When Rb$_{12}$K$_{12}$AgO$_{6}$Cl$_{11}$ (space group C2) is calculated with r²SCAN+rVV10, the bulk modulus is 19 GPa.